DFT results

crystal, symmetry, theory, computed band gap [eV]
Br5 Cs2 I1 Zr1, #107, GW (G₀W₀@PBE), 4.46